Within HSE06, PbSnS2 [Amm2] (remark: doubtful: the k-points may have missed a band edge, or a crossing of bands) is found to have a calculated minimum direct band gap of 1.735 eV.